formula, symmetry, case, theory, result
HgLiCsSe2, C2/m, "neutral selenium vacancy, vs. pure elements, 30 atoms/cell", PBEsol, formation energy 1.37 eV
Fe3Pt2Ni7, P-4m2, -, MACE-MPA-0 (machine-learned potential), formation energy per atom -0.14 eV per atom